First-principles data

a Si vacancy near the interface of SiO2 on the polar faces of 4H-SiC, 0.7 Å into the 4H-SiC from interface 1, the Si face, (0001), of 4H-SiC against SiO2 by r2SCAN meta-GGA (remark: one site in one model; shallow levels aren't counted; the defect moves or rebonds away from this site; includes a wider rearrangement of the stack) => stable charge state at the VBM of 4H-SiC 2 e, most stable charge state when E_F lies at the CBM of 4H-SiC -3 e